CrFeSb4 [P2/m] | r²SCAN | max. atomic moment: 3.08 μ_B | saturation magnetisation μ_0M_s: 0.00 T | modulus of the electron spin polarization P(EF): 0.0 % | magnetic energy difference ΔE = E_other − EFM (lowest-energy other order): -50 meV per magnetic atom
intermetallic ZrTi2Al [#63] | r²SCAN | max. atomic moment: 0.39 μ_B | saturation magnetisation μ_0M_s: 0.00 T | modulus of the electron spin polarization P(EF): 0.0 % | magnetic energy difference ΔE = E_other − EFM (lowest-energy other order): -4 meV per magnetic atom